Calculations on TmNiBi (#216) with r²SCAN yield a magnetic moment of 0.6 μ_B/atom.